DFT results

r2SCAN+rVV10 run on cubic Sn3P4 (space group P-43m), temperature: 300 finished: maximum directional lattice thermal conductivity at room temperature from the Boltzmann transport equation with r2SCAN = 16.32 W/(m K), isotropic average of the lattice thermal conductivity tensor at room temperature without isotopic disorder (phonon Boltzmann equation, r2SCAN meta-GGA) = 17.84 W/(m K), 4ph scattering rate Γ_4ph normalised by the total rate for heat-carrying modes at room temperature (BTE with r2SCAN force constants) = 8.0 %, Λ50 at room temperature (phonon BTE, r2SCAN) = 134.5 nm, lattice thermal conductivity along the a axis at room temperature from the Boltzmann transport equation with r2SCAN = 16.32 W/(m K), b-axis lattice thermal conductivity at room temperature from the Boltzmann transport equation with r2SCAN = 16.32 W/(m K)
r2SCAN+rVV10 run on tetragonal TlInSe2 (thallium indium diselenide) (space group I4/mcm) finished: maximum directional lattice thermal conductivity at room temperature from the Boltzmann transport equation with r2SCAN = 1.42 W/(m K)
r²SCAN run on rhombohedral AlCdGe3Si3AsS (space group R3m), temperature: 300 finished: maximum directional lattice thermal conductivity at room temperature from the Boltzmann transport equation with r2SCAN = 23.57 W/(m K), isotropic average of the lattice thermal conductivity tensor at room temperature without isotopic disorder (phonon Boltzmann equation, r2SCAN meta-GGA) = 20.30 W/(m K), 4ph scattering rate Γ_4ph normalised by the total rate for heat-carrying modes at room temperature (BTE with r2SCAN force constants) = 13.4 %, Λ50 at room temperature (phonon BTE, r2SCAN) = 70.2 nm, lattice thermal conductivity along the a axis at room temperature from the Boltzmann transport equation with r2SCAN = 23.57 W/(m K), b-axis lattice thermal conductivity at room temperature from the Boltzmann transport equation with r2SCAN = 23.57 W/(m K)
r²SCAN run on ZnSi7P2 (space group I-4m2), temperature: 300, grain: 20 finished: maximum directional lattice thermal conductivity at room temperature from the Boltzmann transport equation with r2SCAN = 48.78 W/(m K), isotropic average of the lattice thermal conductivity tensor at room temperature without isotopic disorder (phonon Boltzmann equation, r2SCAN meta-GGA) = 41.77 W/(m K), 4ph scattering rate Γ_4ph normalised by the total rate for heat-carrying modes at room temperature (BTE with r2SCAN force constants) = 6.3 %, Λ50 at room temperature (phonon BTE, r2SCAN) = 244.3 nm, lattice thermal conductivity along the a axis at room temperature from the Boltzmann transport equation with r2SCAN = 48.78 W/(m K), b-axis lattice thermal conductivity at room temperature from the Boltzmann transport equation with r2SCAN = 48.78 W/(m K)
r2SCAN+rVV10 run on monoclinic SnPtS4 (space group P2/m), temperature: 300 finished: maximum directional lattice thermal conductivity at room temperature from the Boltzmann transport equation with r2SCAN = 41.10 W/(m K), isotropic average of the lattice thermal conductivity tensor at room temperature without isotopic disorder (phonon Boltzmann equation, r2SCAN meta-GGA) = 27.28 W/(m K), 4ph scattering rate Γ_4ph normalised by the total rate for heat-carrying modes at room temperature (BTE with r2SCAN force constants) = 5.0 %, Λ50 at room temperature (phonon BTE, r2SCAN) = 110.1 nm, lattice thermal conductivity along the a axis at room temperature from the Boltzmann transport equation with r2SCAN = 2.07 W/(m K), b-axis lattice thermal conductivity at room temperature from the Boltzmann transport equation with r2SCAN = 41.10 W/(m K)
r²SCAN run on tetragonal AlAsO4 (aluminium arsenate) (space group I41md), temperature: 300 finished: maximum directional lattice thermal conductivity at room temperature from the Boltzmann transport equation with r2SCAN = 30.52 W/(m K), isotropic average of the lattice thermal conductivity tensor at room temperature without isotopic disorder (phonon Boltzmann equation, r2SCAN meta-GGA) = 26.88 W/(m K), 4ph scattering rate Γ_4ph normalised by the total rate for heat-carrying modes at room temperature (BTE with r2SCAN force constants) = 2.5 %, Λ50 at room temperature (phonon BTE, r2SCAN) = 75.3 nm, lattice thermal conductivity along the a axis at room temperature from the Boltzmann transport equation with r2SCAN = 25.02 W/(m K), b-axis lattice thermal conductivity at room temperature from the Boltzmann transport equation with r2SCAN = 25.02 W/(m K)
r²SCAN run on cubic CuLiTe (space group F-43m), temperature: 300 finished: maximum directional lattice thermal conductivity at room temperature from the Boltzmann transport equation with r2SCAN = 5.12 W/(m K), isotropic average of the lattice thermal conductivity tensor at room temperature without isotopic disorder (phonon Boltzmann equation, r2SCAN meta-GGA) = 5.22 W/(m K), r2SCAN four-phonon scattering fraction for heat-carrying modes at room temperature = 18 %, Λ50 at room temperature (phonon BTE, r2SCAN) = 17.3 nm, lattice thermal conductivity along the a axis at room temperature from the Boltzmann transport equation with r2SCAN = 5.12 W/(m K), b-axis lattice thermal conductivity at room temperature from the Boltzmann transport equation with r2SCAN = 5.12 W/(m K)
r²SCAN run on monoclinic Ta2PaB3O12 (space group C2/c), temperature: 300 finished: maximum directional lattice thermal conductivity at room temperature from the Boltzmann transport equation with r2SCAN = 16.92 W/(m K), isotropic average of the lattice thermal conductivity tensor at room temperature without isotopic disorder (phonon Boltzmann equation, r2SCAN meta-GGA) = 14.58 W/(m K), 4ph scattering rate Γ_4ph normalised by the total rate for heat-carrying modes at room temperature (BTE with r2SCAN force constants) = 2.9 %, Λ50 at room temperature (phonon BTE, r2SCAN) = 105.8 nm, lattice thermal conductivity along the a axis at room temperature from the Boltzmann transport equation with r2SCAN = 15.90 W/(m K), b-axis lattice thermal conductivity at room temperature from the Boltzmann transport equation with r2SCAN = 12.31 W/(m K)